Computed values

When orthorhombic Sr3Zr2O7 (001) (space group Cmcm, #63) is calculated with r2SCAN, the surface energy is 1.18 J/m².